compound & space group & functional & ΔHf [eV/atom] & lab value \\
\hline
orthorhombic Mg3Mn2FeGe3 & Pmmn & r²SCAN & -0.25 & - \\
tetragonal KCoFeO4 & I-4 & r²SCAN & -1.50 & - \\
hexagonal PaPtSi & P-6m2 & GGA-PBE & -1.00 & - \\
orthorhombic PbSn3O8 & Pmmm & r2SCAN+rVV10 & -1.70 & - \\
NaScS2 & R-3m & r²SCAN & -2.02 & - \\
monoclinic K2FeGeTe4 & C2 & r²SCAN & -0.57 & - \\
trigonal BaGeTeO6 & P312 & r2SCAN+rVV10 & -2.02 & - \\
triclinic TlScAlF7 & P-1 & r2SCAN+rVV10 & -3.68 & - \\
orthorhombic copper aluminum ditelluride & Pmc2_1 & HSEsol & -0.48 & - \\
monoclinic Pr2PdTiO6 & P2_1/c & r²SCAN & -2.91 & - \\
tetragonal potassium manganese chloride & P4/mbm & r²SCAN & -1.90 & KMnCl3 (phase not stated): formation enthalpy -223.4 kcal/mol (298 K, solution calorimetry) \\
monoclinic LiAgZr2F11 & C2/m & r²SCAN & -3.35 & - \\